* K2CdThTe2S2 in P2/m: r²SCAN (remark: doubtful: the cell and its end members may not have kept one structure) ΔH_mix relative to K2CdThTe4 (P2/m) and K2CdThS4 (P2/m) -7.060 meV/atom